Calculated properties

We ran DFT (r2SCAN) on wurtzite AlP (10-10) (16.7 Å film) and found that its ionization energy is 5.96 eV.
We ran PBE+D3(BJ) on Ga4AlAs5 (100) [#44] (6.0 Å film) and found that its ionization energy is 4.95 eV.